DFT results

| compound | system | theory | remark | result |
|---|---|---|---|---|
| a free-standing (100) film of 7 cation layers cut from rock salt (Fm-3m) MgO | 3×3 cell, bare | one-shot HSE06 on r2SCAN+rVV10 orbitals and geometries | this method missed its lab check; the k-mesh can miss a band edge | ionisation energy I from bulk Ev (mean of top and bottom faces) 6.24 eV |
| Pca2_1 Hf0.5Zr0.5O2 (110) slab in vacuum (8 cation layers) | both faces modified, each with 1 × (2 F replacing one O) per 37 Å² cell, Hf and Zr occupying alternate planes, polar along c | one-shot HSE06 on r2SCAN+rVV10 orbitals and geometries | not checked against measurements; the k-mesh can miss a band edge | mean IE of the two faces 8.91 eV; electron affinity E_vac − EC (avg. of both sides) 3.21 eV; computed Eg (counting any surface states) 5.70 eV |
| slab model of the monoclinic ZrO2 (110) surface (P21/c, free-standing, 16 cation layers) | nothing adsorbed on either face | r2SCAN+rVV10 | not checked against measurements; the k-mesh can miss a band edge | mean IE of the two faces 6.05 eV; electron affinity E_vac − EC (avg. of both sides) 1.93 eV; computed Eg (counting any surface states) 4.11 eV |
| a free-standing (001) film of 5 cation layers cut from α-PbO2-type (Pbcn) TiO2 | indexed on a 4.5 × 5.5 × 4.9 Å cell, bare | one-shot HSE06 on r2SCAN+rVV10 orbitals and geometries | this method missed its lab check; the k-mesh can miss a band edge | ionisation energy I from bulk Ev (mean of top and bottom faces) 7.99 eV |
| Pca2_1 HfO2 (101) slab in vacuum (6 cation layers) | polarization along c, 1 OH⁻ adsorbed on the positive surface and 1 H⁺ on the negative surface per 36 Å² cell | HSE06 on r2SCAN+rVV10 geometries | not checked against measurements; sensitive to the arrangement of H; the k-mesh can miss a band edge | ionisation energy EI on the P+ side 6.94 eV; ionization potential of the negatively polarized surface 6.76 eV; χ (P⁺ surface) 1.64 eV; EA (negative polar face) 1.46 eV; computed Eg (counting any surface states) 5.30 eV |
| free-standing θ-Al2O3(001) slab (C2/m) with 6 cation layers | indexed on a 11.8 × 2.9 × 5.6 Å cell, 2×1 cell, with 2 × (O replaced by 2 F) on each face per 34 Å² cell | r2SCAN+rVV10 | the same calculation in HSE06 missed its lab check; the k-mesh can miss a band edge | ionisation energy I from bulk Ev (mean of top and bottom faces) 10.15 eV |
| (10-10)-cut slab of B4 (wurtzite, P63mc) GaN with 3 cationic layers and vacuum on both sides | nothing adsorbed on either face | HSE06 on r2SCAN+rVV10 geometries | this method missed its lab check; the k-mesh can miss a band edge | ionisation energy I from bulk Ev (mean of top and bottom faces) 6.51 eV |
| a free-standing (-111) film of 6 cation layers cut from monoclinic (P21/c) HfO2 | bare, doped with 1 Si for Hf per 44 Å² cell, dopants in the second cation layer | r2SCAN+rVV10 | not checked against measurements; the k-mesh can miss a band edge | ionization potential (IP) at the face nearest the dopants 6.75 eV; far-side ionization potential (IP) 6.85 eV; dopant-side electron affinity 2.51 eV; electron affinity χ on the far side of the film 2.60 eV; computed Eg (counting any surface states) 4.25 eV |
| Pca2_1 HfO2 (001) slab in vacuum (6 cation layers) | polar axis c, 1×2 cell, with 2 × (OH⁻ added on the positive face and H⁺ added on the negative face), doped with 1 Nb for Hf and 1 N for O per 52 Å² cell, dopants in the middle layers | one-shot HSE06 on r2SCAN+rVV10 orbitals and geometries | not checked against measurements; sensitive to the arrangement of H; the k-mesh can miss a band edge | ionisation energy EI on the P+ side 7.03 eV; ionization potential of the negatively polarized surface 5.81 eV; χ (P⁺ surface) 2.55 eV; EA (negative polar face) 1.32 eV; computed Eg (counting any surface states) 4.49 eV |
| T-phase (P42/nmc) HfO2 (101) film with 6 layers of metal ions and vacuum on both sides | indices referred to a 3.6 × 3.6 × 5.2 Å cell, clean surfaces, 2 Al substituting for Hf and 1 O vacancy per 45 Å² surface cell, dopants in the second cation layer from the surface | r2SCAN+rVV10 | not checked against measurements; the doped film is only metastable; the k-mesh can miss a band edge | ionization potential (IP) at the face nearest the dopants 6.32 eV; far-side ionization potential (IP) 7.15 eV; dopant-side electron affinity 2.45 eV; electron affinity χ on the far side of the film 3.29 eV; computed Eg (counting any surface states) 3.87 eV |
| free-standing (0001) film of 4 cation layers cut from hexagonal (P-3m1) La2O3 | indices referred to a 3.9 × 3.9 × 6.1 Å cell, in-plane lattice parameters optimized, as-cut areas used, clean surfaces | HSE06 on r2SCAN+rVV10 geometries | not checked against measurements; the k-mesh can miss a band edge | mean IE of the two faces 6.69 eV; electron affinity E_vac − EC (avg. of both sides) 1.06 eV; computed Eg (counting any surface states) 5.61 eV |